According to DFT-r2SCAN, a (100)-oriented Ba₂HfO₆Ti surface [P4mm] has a surface energy per unit area of 1.38 J/m2.
According to DFT-r2SCAN, Bi₇O₄₈Ru₁₆V [P-31m] has a volume per atom of 12.3 A^3/atom.
At the DFT-r2SCAN level, a (-121)-oriented Ag₇MgZn₄ surface [P-1] shows a surface energy per unit area of 0.90 J/m2.
At the BEEF-vdW, on RPBE's structures level, the (001) surface of Ba2Nb5O9 [P4/mmm] shows an E_ads of CO (BEEF-vdW) of -0.87 eV.
At the DFT-r2SCAN level, the Hᵢ defect in AlMg₁₄Sb [P-6m2] (remark: sensitive to the k-mesh) shows a binding energy of a single interstitial H atom of -0.05 eV.
At the DFT-r2SCAN level, AcB₆ [Pm-3m] shows a volume per atom of 10.6 A^3/atom.
At the r²SCAN+rVV10 level, Ga₂S₅Zn₂ [R3m] shows a magnetic moment per atom of 0.00 μB/atom.
According to DFT-r2SCAN, a (101)-oriented defect stannite Ga₂Se₄Zn surface [I-42m] has a surface energy per unit area of 0.51 J/m2.
According to DFT-r2SCAN, As₈BiIn₃O₃₂Y₄ [I-42m] has a r2SCAN electronic dielectric constant of 3.64.
According to DFT-r2SCAN, Sr7MnRu8F48 [P1] (remark: the magnetic order is undecided) has a magnetic moment per atom of 0.17 μB/atom.
At the DFT-r2SCAN level, AgSe₃SrY [Cmcm] shows a volume per atom of 25.8 A^3/atom.
According to r²SCAN+rVV10, TaV3Se8 [P-6m2] has a minimum site-exchange energy of two unlike atoms of -0.28 eV.
According to DFT-r2SCAN, HgTe [F-43m] has a shear modulus of 14 GPa and a modulus of elasticity of 37 GPa. Experiment gives it a shear modulus of 14.6 GPa (290 K, Hill average from single-crystal stiffnesses) and a Young's modulus of 39.4 GPa (290 K, Hill average from single-crystal stiffnesses).
At the DFT-r2SCAN level, chalcopyrite-type CuN₂P shows a calculated density of 5.32 g/cm3, a decomposition energy (negative if stable) of 16 meV per atom and an E_coh of 4.48 eV per atom.
According to DFT-r2SCAN, a (10-12)-oriented FLaO₃Si surface [P-62c] has a surface energy per unit area of 1.10 J/m2.
At the DFT-r2SCAN level, the (101) surface of Ir3Si [I4/mcm] shows a WF of 5.09 eV.
At the DFT-r2SCAN level, BiTi8O7 [Cmmm] shows a shear modulus of 91 GPa and a modulus of elasticity of 231 GPa.
At the DFT-r2SCAN level, a (100)-oriented Cu₂S₂SiTe₂Zn surface [C2] shows a surface energy per unit area of 0.36 J/m2.
At the rev-vdW-DF2 level, SSb₂Se₂ [R-3m] shows a calculated density of 5.51 g/cm3 and a decomposition energy (negative if stable) of -2 meV per atom.
At the band alignment (HSE06, as a correction to r²SCAN) level, the (001) surface of Hf3TiO8 [I-42m] (remark: about 0.6 eV less on a face of like energy) shows a hole barrier height Φh from GaAs (HSE06) of 3.50 eV.
According to r²SCAN+rVV10, the V_Sn⁰ defect in Rb₂Sn₂Te₃ [P2₁/c] (at the Sn-rich extreme) has a formation energy of 0.86 eV.
At the r²SCAN+rVV10 level, a (10-14)-oriented Br₆Cu₂Mo surface [R-3] (remark: perhaps lowered by a distortion) shows a surface energy per unit area of 0.17 J/m2.
According to DFT-r2SCAN, a (112)-oriented Fe₅Ni₃ surface [P4/mmm] has a non-dissociative H₂O adsorption energy with the r2SCAN functional of -0.60 eV.
According to DFT-r2SCAN, a (210)-oriented CaGaP surface [Pnma] has a surface energy per unit area of 0.76 J/m2.